Calculated properties

Compound	Space group	Case	Theory	Remark	Result
ML NbOCl<sub>2</sub> (structure type: NbOI<sub>2</sub>)	-	+4% equibiaxial strain, relaxation seeded with a polar structure	r²SCAN	not checked against measurements	lattice constant along the metal-oxygen chain axis 4.036 Å; lattice constant along the halogen-bridged axis 6.981 Å; thickness between its outer atomic planes 3.83 Å; metal dimerization (long minus short metal-metal distance across the halogen bridges) 0.926 Å; in-plane 2D polarization 235 pC/m; effective charge of a metal atom over its polar displacement 8.3 e
WSi2	I4/mmm	Co on W's site at the stacking fault on (110), with a shift of 1/4[1-11]	RPBE on r2SCAN geometries	not checked against measurements; the guest's magnetic state differs between sites	segregation energy (on the site nearest the fault plane, negative if bound) 0.071 eV; segregation energy (on the lowest site near the fault, negative if bound) -0.318 eV
gaseous InMe2(NMe2)	-	name: (dimethylamido)dimethylindium	ωB97X-D3(BJ)	-	In-C distance (center to ligand) 2.139 Å; In-N distance 2.025 Å; C-In-C angle 133 degrees; C-In-N angle 113 degrees
H-terminated Si(001)-(2×1) except at the reaction site	-	reaction Ge2H5* → GeH* + GeH4(g) (elimination from an adsorbed fragment; the group's GeH3 leaves with one of its own H atoms) at the two atoms of one dimer (Ge-Ge2H5 and Ge-H), 2.36 nm² simulation cell	HSE06-D3(BJ)//r2SCAN+rVV10	not checked against measurements	reaction energy (to the separated products) 1.67 eV; reaction energy (to the adsorbed products, before desorption) 1.34 eV; desorption energy of the gaseous product 0.33 eV
intermediate in the gas-phase oxidative addition of SiH<sub>2</sub>Cl<sub>2</sub> to Co(CO)<sub>3</sub> to give CoH(SiHCl<sub>2</sub>)(CO)<sub>3</sub>	-	doublet, with both the old and the new bonds, off the path	PBE0-D3(BJ)//ωB97X-D3(BJ)	not checked against measurements	enthalpy at 298 K relative to the separated reactants -45.2 kJ/mol
amorphous In-Ga-Zn oxide (In:Ga:Zn = 5:1:6)	-	Zn atom (bonded to 5 O; to 4 O without the defect; 2.95 Å from the defect) at an O vacancy holding one H (charge +1; as H on metal; the missing O was bonded to 2 In and 2 Zn; nearest metals Zn at 2.0 Å, In at 2.3 Å, Zn at 2.4 Å, In at 2.5 Å and Zn at 2.9 Å)	HSE06 on r2SCAN geometries	such values missed their lab check; a learned potential made the glass	quadrupole coupling C_Q of ⁶⁷Zn 15.2 MHz
isolated Ar atom on a freestanding graphene monolayer with a single C vacancy defect	-	-	rev-vdW-DF2 on r2SCAN+rVV10 geometries	r2SCAN+rVV10 missed its lab check on the few such cases measured	adsorption energy (in its physisorption well, negative if bound) -0.092 eV
the gas-phase dissociation Cu(allyl)2⁻ (rearranged) → Cu(allyl) + allyl⁻	-	-	ωB97M-V//ωB97X-D3(BJ)	not checked against measurements	dissociation energy at 0 K 2.88 eV
pristine Pt(111)	-	HfI4 adsorbed, 1.07 nm² periodic slab model	rev-vdW-DF2//r2SCAN+rVV10	this method missed its lab check on desorption; its electronic state is in doubt	molecular adsorption energy (negative if bound) -3.73 eV
antipolar o-HfO<sub>2</sub> (Pbca) with Ti substituted at 6.25% of the cation sites	-	+1% biaxial strain relative to the polar phase's (111) plane, lowest-energy orientation for this phase, one Hf<sub>30</sub>Ti<sub>2</sub>O<sub>64</sub> SQS cell	GGA-PBEsol	not checked against measurements	shortest edge of the pseudocubic cell 5.002 Å; middle edge of the pseudocubic cell 5.051 Å; longest edge of the pseudocubic cell 5.231 Å
OH-terminated α-Al<sub>2</sub>O<sub>3</sub>(0001) with 15.3 bridging OH nm⁻²	-	band of the O-H stretch of hydrogen-bonded OH bonded to two Al (2 modes per cell) at the reacting site before the step O-H* + Hf(MeCp)2Me(OMe) → O-Hf(MeCp)2(OMe)* + CH4, slab model with a cell area of 1.4 nm²	r2SCAN+rVV10	such values missed their lab check in r2SCAN+rVV10	harmonic wavenumber (intensity-weighted mean) 3583 cm-1; harmonic wavenumber with D in place of H 2608 cm-1
α-cristobalite SiO2(101) with 4.9 single silanols per nm²	-	band of the antisymmetric Si-O stretch of O bonded to two Si (one mode per cell) at the reacting site after the step O-SiH2I* + H2O → O-SiH2(OH)* + HI (earlier: SiH2I2 binds at O-H and loses I as HI), 1.6 nm² cell	rev-vdW-DF2	such values missed their lab check in r2SCAN+rVV10; the product may have lower forms	harmonic wavenumber 1144 cm-1
Al(C<sub>2</sub>H<sub>5</sub>)<sub>3</sub> adsorbate on the Al/Ir-terminated IrAl(110) facet	-	-	optB88-vdW//rev-vdW-DF2	the same calculation in rev-vdW-DF2 missed its lab check on binding energies; a bond is so stretched that an adsorbate may be little more than its pieces; some starts fell apart, so it may be short-lived	harmonic free energy of adsorption at 10 Pa (200 °C) -0.58 eV; harmonic free energy of adsorption at 10 Pa (300 °C) -0.28 eV; harmonic free energy of adsorption at 10 Pa (400 °C) 0.02 eV
amorphous Si<sub>3</sub>N<sub>4</sub> with 4.3×10¹⁴ cm⁻² NH<sub>2</sub> and 4.3×10¹⁴ cm⁻² NH	-	reaction N-H* + Mo(MeCp)(CO)2(NO) → N-Mo(CO)2(NO)* + MeCpH (Mo(MeCp)(CO)2(NO) = dicarbonyl(methylcyclopentadienyl)(nitrosyl)molybdenum) at a full inhibitor layer of acetylacetone (enol) (bound by Hacac + NH2* → C5H7O2* + NH3; 3.4 per nm²), less one molecule per cell,, 1.16 nm² supercell, gas pressure 10 Pa	transition-state theory on rev-vdW-DF2//r2SCAN+rVV10	not checked against measurements; an unconfirmed saddle; its edge-sharing tetrahedra may be unusually reactive; one patch of a glass that a learned potential made; the slab has a lower form; with estimated vibrations	log10 of the rate constant of the reaction from the adsorbed state in s⁻¹ (250 °C) -12.6
V_O near the a-HfO<sub>2</sub>/a-Al<sub>2</sub>O<sub>3</sub> interface	-	site in the amorphous HfO<sub>2</sub> film, 4.1 Å off interface 2, CN = 3 (Hf)	r²SCAN	one site in one model; the glass itself may hold the carrier; a lower structure may be missing; the same calculation in HSE06 missed its lab check	transition level above valence band of amorphous HfO2 (+2/+1) 3.94 eV
zinc-blende ZnS(110), with one H2S for each top Zn, a third of them split into SH and H	-	Hf atom (in C6H18HfN3; bonded to 3 N, and to 2 S of the surface) of the adsorbed product of the step S-H* + Hf(NMe2)4 → S-Hf(NMe2)3* + HNMe2, coverage 0.82 per nm²	r2SCAN on r2SCAN+rVV10 geometries	the surface is metastable, as it has a lower form; the product may have lower forms	Bader charge of Hf (ground state) 2.28 e; Bader charge of Hf (with the core hole, counting its charge) 2.23 e; adsorbate's gain of Bader electrons with the core hole (which overstates the charge transfer) 0.29
O vacancy near the interface of monoclinic-phase HfO<sub>2</sub>(001) on an amorphous SiO<sub>2</sub> layer	-	5.9 Å into the monoclinic HfO2 from interface 1, total charge 0, reaction: among the atoms of the O vacancy + H2, a step that breaks Hf-H, Hf-H and Hf-H and forms Hf-H and Hf-H	HSE	one path at one site in one model; not checked against measurements	reaction energy (final less initial state) 0.11 eV
cubic boron nitride	F-43m, No. 216	nickel interstitial	r2SCAN with HSE06 band edges	a lower state may be missing; less sure for a partly filled d or f shell; a charge may not be stable; the host's gap may be too narrow	transition level above valence band (0/-2) 5.64 eV; transition level below conduction band (0/-2) 0.15 eV
reaction Ru(C6H6)(chd)* + O* → Ru(cyclo[CCHCHCHCHCH])(chd)* + OH* on Ru(10-15)	-	chd: 1,3-cyclohexadiene	harmonic transition-state theory on r2SCAN+rVV10//rev-vdW-DF2	the same calculation in rev-vdW-DF2 missed its lab check on barriers	log10 of the forward rate constant in s⁻¹ (200 °C, per site at unit coverages) 0.3; log10 of the forward rate constant in s⁻¹ (300 °C, per site at unit coverages) 2.7; log10 of the forward rate constant in s⁻¹ (400 °C, per site at unit coverages) 4.3; log10 of the backward rate constant in s⁻¹ (300 °C, per site at unit coverages) -11.8
Al–Rh pair (neutral atoms, isolated)	-	lowest state found, E(AB) − E(A) − E(B)	scalar-relativistic ωB97M-V	not checked against measurements	interaction energy (0.2 Å apart) 10606.5 eV; interaction energy (0.25 Å apart) 6500.2 eV; interaction energy (0.3 Å apart) 4260.8 eV; interaction energy (0.35 Å apart) 2959.5 eV; interaction energy (0.4 Å apart) 2122.1 eV; interaction energy (0.45 Å apart) 1524.0 eV
Si(111) with a single hydrogen atom chemisorbed on each first-layer silicon atom	-	etch step (*Si)GeHF2 + HCl(g) → *SiH + GeHClF2(g) (HCl breaking the last Ge-Si back bond), lateral cell size: 1.15 nm²	r2SCAN+rVV10	-	Ge-Cl distance at the transition state (a bond that the reaction forms) 2.54 Å; Si-H distance at the transition state (a bond that the reaction forms) 1.80 Å; Cl-H distance at the transition state (a bond that the reaction breaks) 1.77 Å; Ge-Si distance at the transition state (a bond that the reaction breaks) 2.69 Å; lower bound on the transition state's imaginary frequency 807 cm-1
gas-phase oxidative addition WCp2 + CH4 → WH(CH3)Cp2	-	-	ωB97X-D3(BJ)	-	activation entropy at 298 K and 1 bar (from separated reactants, triplet path) -135.2 J/(mol K); zero-point contribution to the activation enthalpy (from separated reactants, triplet path) -1.9 kJ/mol
gaseous Ti(SH)⁺	-	triplet, cation of: (sulfanyl)titanium	B2GP-PLYP-D3(BJ)//ωB97X-D3(BJ)	the singlet is spin-contaminated, so the true gap is probably about twice this	electronic energy of the singlet relative to the triplet 0.49 eV
the gas-phase dissociation CHF2CF2CHF2 → CHF2CF2CHF + F	-	parent molecule: 1,1,2,2,3,3-hexafluoropropane	PBE0-D3(BJ)//ωB97X-D3(BJ)	not checked against measurements	bond dissociation energy at 0 K 4.84 eV
O vacancy near the interface of HfO<sub>2</sub>/SiO<sub>2</sub> on Si(001)	-	0.5 Å into the amorphous SiO2 from interface 2, the first interface of SiO2 with HfO2, at a site bonded to 2 Hf + 1 Si	HSE	one site in one model; a metastable level; a nearby site is lower; a lower state of another sort isn't counted; this method missed its lab check; includes rebonding	vertical level above valence band of Si (charge +1 to 0) 1.51 eV; relaxation energy after the vertical transition (charge +1 to 0) 1.31 eV; mass-weighted displacement ΔQ between the charge states (+1/0) 7.8 amu^½ Å
HNEt2 adsorbed on bare cubic TaN(100), distorted	-	undissociated, 0.65 molecules/nm²	r2SCAN+rVV10	the thin slab distorts; the surface is metastable, as it has a lower form	shortest bond from adsorbate N to surface Ta 2.37 Å; largest change in C-N bond length on adsorption 0.034 Å; largest change in C-H bond length on adsorption -0.015 Å
AlH(CH<sub>3</sub>)<sub>2</sub> + SiH<sub>2</sub>Cl<sub>2</sub> → Al(SiHCl<sub>2</sub>)(CH<sub>3</sub>)<sub>2</sub> + H<sub>2</sub> (silylation, gas phase)	-	-	ωB97M-V//ωB97X-D3(BJ)	not checked against measurements	activation enthalpy at 298 K (from separated reactants, singlet path) 104.9 kJ/mol
Ge(111) with a single hydrogen atom chemisorbed on each first-layer germanium atom	-	etch step (*Ge)3GeH + H2O(g) → (*Ge)3Ge(OH) + H2(g) (H2O replacing H), lateral cell size: 1.25 nm²	HSE06-D3(BJ)//r2SCAN+rVV10	its k-points omit Γ, so the gap may be too wide	calculated gap of the thin slab with its surface states (before the step) 1.82 eV; highest occupied level of the slab (before the step, relative to vacuum) -4.88 eV; lowest unoccupied level of the slab (before the step, relative to vacuum) -3.06 eV; calculated gap of the thin slab with its surface states (at the transition state) 1.82 eV; calculated gap of the thin slab with its surface states (after the step, with any gaseous product gone) 1.82 eV; highest occupied level of the slab (after the step, with any gaseous product gone, relative to vacuum) -4.94 eV
the gas-phase dissociative ionization e⁻ + Ge(SiH3) → Ge + SiH3⁺ + 2 e⁻	-	-	B2GP-PLYP-D3(BJ)//ωB97X-D3(BJ)	not checked against measurements; an atom's spin-orbit lowering may be too small	thermochemical threshold energy at 0 K 10.36 eV
c-indium oxide	-	mercury replacing indium, charge +1, on the In site with 6 O at 2.13 to 2.23 Å, atom: O with 1 Hg at 2.04 Å and 3 In at 2.24 to 2.27 Å, 2.0 Å from the defect	r²SCAN	-	Bader charge of O (ground state) -1.05 e
CH<sub>4</sub>* dissociation to CH<sub>3</sub>* + H* on CHC/Rh(111) with 4.0 CHC species/nm²	-	periodic surface cell of 1.01 square nanometres	rev-vdW-DF2	this method missed its lab check on clean surfaces' barriers; the surface itself rearranges; the layer rearranges into a lower form than its reference	activation barrier from the adsorbed reactant 0.78 eV; reverse activation barrier from the separately adsorbed products 0.61 eV; energy of the transition state relative to the gas-phase reactant 0.56 eV; energy of the transition state less that on the clean surface, both relative to the gas 0.08 eV
gaseous SiHBr	-	name: bromosilylene	B2GP-PLYP-D3(BJ)//ωB97X-D3(BJ)	not checked against measurements	vertical electron affinity 1.07 eV; adiabatic electron affinity 1.26 eV; anion vertical detachment energy 1.39 eV